DFT results

Q: What does TASK give for Dy2O3 [R-3c] (remark: 4f levels left out)?
A: The calculated offset of the lowest direct gap above the band gap from the TASK meta-GGA is 0.16 eV.

Q: What does TASK give for Ga2Nd2O7Sr [P42/mnm] (remark: 4f levels left out)?
A: The calculated offset of the lowest direct gap above the band gap from the TASK meta-GGA is 0.00 eV.